Ga1 O1 Ti3 (Cmcm, no. 63) was studied in r2SCAN, where its bulk elastic modulus equals 166 GPa.
Hf4Zr6Co9AuSn2Bi8 (P-4) was studied in r2SCAN, where its bulk elastic modulus equals 130 GPa.
B6 Co20 Mo1 Ta2 (Fm-3m, no. 225) was studied in r2SCAN, where its bulk elastic modulus equals 241 GPa.
Within r2SCAN, Zn3FeTi4O12 (R3) is found to have a bulk elastic modulus of 195 GPa.
Within r2SCAN, Ca1 Fe1 O3 (Pnma, no. 62) is found to have a bulk elastic modulus of 175 GPa.
In the lab, TiO2 (I41/amd) shows a bulk modulus of 190 GPa (anatase, 298 K, isothermal). anatase TiO2 (I41/amd) was studied in r²SCAN+U, where its bulk elastic modulus equals 198 GPa.
Al6 As4 O15 (P-1, no. 2) was studied in r2SCAN, where its bulk elastic modulus equals 78 GPa.
Within r2SCAN, NbZn2Ga (P42/mmc) is found to have a bulk elastic modulus of 140 GPa.
Hf4 Ir4 Pt3 Sb7 Sc3 (R3m, no. 160) was studied in r2SCAN, where its bulk elastic modulus equals 147 GPa.
C2 Ti1 W1 (R-3m, no. 166) was studied in r2SCAN, where its bulk elastic modulus equals 324 GPa.
Within r²SCAN+rVV10, CaCd3O4 (Pm-3m) is found to have a bulk elastic modulus of 144 GPa.
Bi1 O8 Sb1 V2 (C2, no. 5) was studied in r2SCAN, where its bulk elastic modulus equals 19 GPa.
Within r²SCAN+rVV10, Sr3SbO (Pm-3m) is found to have a bulk elastic modulus of 51 GPa.
Within PBEsol, Hf1 N2 Ti1 (I4₁/amd, no. 141) is found to have a bulk elastic modulus of 284 GPa.
Within r2SCAN, Ba1 Os2 Si2 (I4/mmm, no. 139) is found to have a bulk elastic modulus of 74 GPa.
Within r2SCAN, V2B3 (Cmcm) is found to have a bulk elastic modulus of 294 GPa.